DFT results

tetragonal Na₂KAsO₄ (I4̄2m, #121), Si incorporated on the As sublattice, sublattice concentration 1/4; GGA-PBE (remark: doubtful: it includes the strain energy of another functional's geometry); substitution energy: -2.03 eV